Calculated properties

crystal & space group & case & theory & result \\
\hline
ThCoSi$_3$ & I4mm & - & DFT-r2SCAN & net moment 0.00 μB per atom \\
La2Ta2C3 & C2/m & - & DFT-r2SCAN & computed band gap 0.00 eV \\
La$_3$O$_4$Cl & I$\bar{4}$m2 & spin polarisation off & DFT-r2SCAN & density 5.09 g/cm³; cohesive energy 6.63 eV/atom \\
Rh$_3$In$_5$AlTe & Fmm2 & - & DFT-PBEsol & net moment 0.00 μB per atom \\